CuNi<sub>6</sub>Zr<sub>2</sub> (No. 12); r2SCAN meta-GGA; interband imaginary permittivity ε″ at 0.5 eV 101; interband imaginary permittivity ε″ at 0.75 eV 69; interband imaginary permittivity ε″ at 1 eV 53; interband imaginary permittivity ε″ at 1.25 eV 45; interband imaginary permittivity ε″ at 1.5 eV 36; interband imaginary permittivity ε″ at 2 eV 22
Ca<sub>2</sub>InZn<sub>2</sub> (No. 71); r2SCAN meta-GGA; interband imaginary permittivity ε″ at 3 eV 5.7; interband imaginary permittivity ε″ at 5 eV 5.3
CoNiPd (No. 107); r2SCAN meta-GGA; interband imaginary permittivity ε″ at 0.5 eV 81; interband imaginary permittivity ε″ at 0.75 eV 61; interband imaginary permittivity ε″ at 1 eV 50; interband imaginary permittivity ε″ at 1.25 eV 38; interband imaginary permittivity ε″ at 1.5 eV 32; interband imaginary permittivity ε″ at 2 eV 22
Bi<sub>4</sub>Ir (No. 166); r²SCAN+rVV10; interband imaginary permittivity ε″ at 0.5 eV 36; interband imaginary permittivity ε″ at 0.75 eV 19; interband imaginary permittivity ε″ at 1 eV 18; interband imaginary permittivity ε″ at 1.25 eV 16; interband imaginary permittivity ε″ at 1.5 eV 18; interband imaginary permittivity ε″ at 2 eV 21
InSe<sub>4</sub>Sn<sub>2</sub> (No. 122); r²SCAN+rVV10; interband imaginary permittivity ε″ at 0.5 eV 2.7; interband imaginary permittivity ε″ at 0.75 eV 1.5; interband imaginary permittivity ε″ at 1 eV 1.4; interband imaginary permittivity ε″ at 1.25 eV 2.2; interband imaginary permittivity ε″ at 1.5 eV 7.3; interband imaginary permittivity ε″ at 2 eV 11
CsS<sub>4</sub>Ta<sub>2</sub> (No. 58); r²SCAN+rVV10; interband imaginary permittivity ε″ at 0.5 eV 0.16; interband imaginary permittivity ε″ at 0.75 eV 0.07; interband imaginary permittivity ε″ at 1 eV 0.04; interband imaginary permittivity ε″ at 1.25 eV 0.01; interband imaginary permittivity ε″ at 1.5 eV 0.00; interband imaginary permittivity ε″ at 2 eV 1.1
Ni<sub>2</sub>Rh<sub>3</sub>Y (No. 191); r2SCAN meta-GGA; interband imaginary permittivity ε″ at 0.5 eV 106; interband imaginary permittivity ε″ at 0.75 eV 68; interband imaginary permittivity ε″ at 1 eV 61; interband imaginary permittivity ε″ at 1.25 eV 41; interband imaginary permittivity ε″ at 1.5 eV 33; interband imaginary permittivity ε″ at 2 eV 25
LaPt<sub>2</sub>Rh<sub>3</sub> (No. 191); r2SCAN meta-GGA; interband imaginary permittivity ε″ at 0.5 eV 110; interband imaginary permittivity ε″ at 0.75 eV 68; interband imaginary permittivity ε″ at 1 eV 51; interband imaginary permittivity ε″ at 1.25 eV 41; interband imaginary permittivity ε″ at 1.5 eV 34; interband imaginary permittivity ε″ at 2 eV 21
Ag<sub>3</sub>Ca<sub>2</sub>Y (No. 123); r2SCAN meta-GGA; interband imaginary permittivity ε″ at 0.5 eV 84; interband imaginary permittivity ε″ at 0.75 eV 37; interband imaginary permittivity ε″ at 1 eV 15; interband imaginary permittivity ε″ at 1.25 eV 8.1; interband imaginary permittivity ε″ at 1.5 eV 6.5; interband imaginary permittivity ε″ at 2 eV 6.7
AlNiPd (No. 129); r2SCAN meta-GGA; interband imaginary permittivity ε″ at 0.5 eV 29; interband imaginary permittivity ε″ at 0.75 eV 38; interband imaginary permittivity ε″ at 1 eV 24; interband imaginary permittivity ε″ at 1.25 eV 16; interband imaginary permittivity ε″ at 1.5 eV 13; interband imaginary permittivity ε″ at 2 eV 18
A-site-ordered BaMn<sub>2</sub>O<sub>6</sub>Pr; r²SCAN+U; interband imaginary permittivity ε″ at 3 eV 0.96; interband imaginary permittivity ε″ at 5 eV 4.9
SiZn<sub>2</sub>Zr (No. 123); r2SCAN meta-GGA; interband imaginary permittivity ε″ at 0.5 eV 23; interband imaginary permittivity ε″ at 0.75 eV 21; interband imaginary permittivity ε″ at 1 eV 16; interband imaginary permittivity ε″ at 1.25 eV 13; interband imaginary permittivity ε″ at 1.5 eV 11; interband imaginary permittivity ε″ at 2 eV 19
BiPSi (No. 7); r²SCAN+rVV10; interband imaginary permittivity ε″ at 0.5 eV 1.6; interband imaginary permittivity ε″ at 0.75 eV 0.99; interband imaginary permittivity ε″ at 1 eV 1.3; interband imaginary permittivity ε″ at 1.25 eV 1.2; interband imaginary permittivity ε″ at 1.5 eV 1.8; interband imaginary permittivity ε″ at 2 eV 4.3
Ni<sub>3</sub>Zr (No. 166); r2SCAN meta-GGA; interband imaginary permittivity ε″ at 3 eV 21; interband imaginary permittivity ε″ at 5 eV 8.4
AuSSb<sub>3</sub> (No. 11); r²SCAN+rVV10; interband imaginary permittivity ε″ at 0.5 eV 78; interband imaginary permittivity ε″ at 0.75 eV 70; interband imaginary permittivity ε″ at 1 eV 57; interband imaginary permittivity ε″ at 1.25 eV 50; interband imaginary permittivity ε″ at 1.5 eV 42; interband imaginary permittivity ε″ at 2 eV 35
CdHg<sub>2</sub>Ti (No. 123); r2SCAN meta-GGA; interband imaginary permittivity ε″ at 0.5 eV 44; interband imaginary permittivity ε″ at 0.75 eV 24; interband imaginary permittivity ε″ at 1 eV 18; interband imaginary permittivity ε″ at 1.25 eV 17; interband imaginary permittivity ε″ at 1.5 eV 16; interband imaginary permittivity ε″ at 2 eV 15
Rh2AuSn4 (R-3m); r2SCAN meta-GGA; interband imaginary permittivity ε″ at 0.5 eV 39; interband imaginary permittivity ε″ at 0.75 eV 44; interband imaginary permittivity ε″ at 1 eV 20; interband imaginary permittivity ε″ at 1.25 eV 18; interband imaginary permittivity ε″ at 1.5 eV 17; interband imaginary permittivity ε″ at 2 eV 15
P<sub>4</sub>Sc<sub>5</sub>Se (No. 87); r2SCAN meta-GGA; interband imaginary permittivity ε″ at 0.5 eV 1.9; interband imaginary permittivity ε″ at 0.75 eV 1.2; interband imaginary permittivity ε″ at 1 eV 1.3; interband imaginary permittivity ε″ at 1.25 eV 3.8; interband imaginary permittivity ε″ at 1.5 eV 8.0; interband imaginary permittivity ε″ at 2 eV 9.7
AuGeTe (No. 31); r²SCAN+rVV10; interband imaginary permittivity ε″ at 3 eV 15; interband imaginary permittivity ε″ at 5 eV 7.1
AlHf<sub>4</sub>P (No. 97); r2SCAN meta-GGA; interband imaginary permittivity ε″ at 3 eV 15; interband imaginary permittivity ε″ at 5 eV 8.6
Ca<sub>3</sub>Rh<sub>2</sub>Zn<sub>4</sub> (No. 12); r2SCAN meta-GGA; interband imaginary permittivity ε″ at 0.5 eV 50; interband imaginary permittivity ε″ at 0.75 eV 45; interband imaginary permittivity ε″ at 1 eV 41; interband imaginary permittivity ε″ at 1.25 eV 27; interband imaginary permittivity ε″ at 1.5 eV 20; interband imaginary permittivity ε″ at 2 eV 16
NbPd6Cu5 (Cmmm); r2SCAN meta-GGA; interband imaginary permittivity ε″ at 3 eV 14; interband imaginary permittivity ε″ at 5 eV 5.9
Ag<sub>2</sub>HfSn (No. 123); r2SCAN meta-GGA; interband imaginary permittivity ε″ at 3 eV 14; interband imaginary permittivity ε″ at 5 eV 7.7
Ca<sub>3</sub>Ge<sub>3</sub>Pd (No. 63); r2SCAN meta-GGA; interband imaginary permittivity ε″ at 3 eV 10; interband imaginary permittivity ε″ at 5 eV 6.5